Compound, Symmetry, Case, Theory, Result, experimental value
monoclinic Ag2ReI2Cl4, P2_1/c, -, r2SCAN+rVV10, formation energy from the elements -0.6 eV per atom, -
HgGeF6, R-3, -, r2SCAN+rVV10, decomposition energy (negative if stable) -100 meV/atom, -
rhombohedral Cu3SbS3, R3c, -, r2SCAN, density ρ 5.07 g cm⁻³; atomization energy per atom 3.55 eV per atom, "Cu3SbS3 (skinnerite, P21/c): density = 5.1 g/cm³ (calculated from X-ray cell)"
Li2RuSi, F-43m, -, r2SCAN, density ρ 4.93 g cm⁻³; atomization energy per atom 3.86 eV per atom; DOS at E_F 0.36 per eV per atom, -
tetragonal TaMnNi2, I-4m2, transition: Curie, "PBE force theorem, Monte Carlo", magnetic ordering temperature T_C (force theorem) 612 K, -
monoclinic Sr3Sm2Zr4F28, Cm, -, PBE0, mean atomic volume 20 Å3/atom, -
orthorhombic BiCoO3, Fddd, -, "a learned potential, on a structure that the potential relaxed and DFT didn't", "volume of the MLFF-optimized structure without DFT optimization 12.81 Å3/atom; ΔE_f with both energy and relaxation from an ML potential instead of DFT -1.121 eV per atom; MLIP energy above competing phases (MLIP-relaxed structure, no DFT relaxation) 136 meV/atom", -
rhombohedral GdZnPO, R-3m, -, r2SCAN, incompressibility 106 GPa, -
trigonal HfNb3C2Te4, P-3m1, -, PBE, net magnetic moment μ 0.0 μB/atom, -
tetragonal Pt8Pb, I4/mmm, -, r2SCAN, mean atomic volume 16 Å3/atom, -
orthorhombic Sr2Ta2O7, Cmc2_1, -, r2SCAN, density ρ 7.00 g cm⁻³; decomposition energy (negative if stable) -11 meV/atom; atomization energy per atom 6.91 eV per atom, -
cubic K2MnCl6, Fm-3m, -, r2SCAN+U, density ρ 2.51 g cm⁻³; decomposition energy (negative if stable) -32 meV/atom, "density = 2.56 g/cm³ (K2PtCl6 type, powder, X-ray density)"
rhombohedral Be3Al2Si5C8, R3m, -, HSE06, calculated VBM–CBM gap 1.9 eV, -
orthorhombic Y2NI2F, Pccm, -, r2SCAN+D4, mean atomic volume 25 Å3/atom, -
YAgPb, P-62m, -, HSE06, calculated VBM–CBM gap 0.0 eV, -
monoclinic Ti2Mn3Ga, C2/m, -, r2SCAN, formation energy from the elements -0.2 eV per atom, -
rhombohedral Ca3Mn4O8, R-3m, -, r2SCAN, formation energy from the elements -2.5 eV per atom, -
Rb2PtH2, I4/mmm, -, r2SCAN, density ρ 5.26 g cm⁻³; decomposition energy (negative if stable) 16 meV/atom; atomization energy per atom 2.73 eV per atom, -
rhombohedral AgAsO3, R-3, -, HSE06, calculated VBM–CBM gap 2.2 eV, -
trigonal YGaTe2, P-3m1, -, r2SCAN+D4, net magnetic moment μ 0.0 μB/atom, -
hexagonal PaRhP, P6_3/mmc, -, r2SCAN+rVV10, net magnetic moment μ 0.0 μB/atom, -
monoclinic LiH4BO4, C2, -, vdW-DF-cx, net magnetic moment μ 0.0 μB/atom, -
rhombohedral SiP2O7, R-3, -, HSE06, calculated VBM–CBM gap 8.2 eV, -
rhombohedral Zr3Al4C6, R-3m, -, r2SCAN, density ρ 4.76 g cm⁻³; decomposition energy (negative if stable) 33 meV/atom; atomization energy per atom 6.52 eV per atom; DOS at E_F 0.15 per eV per atom, -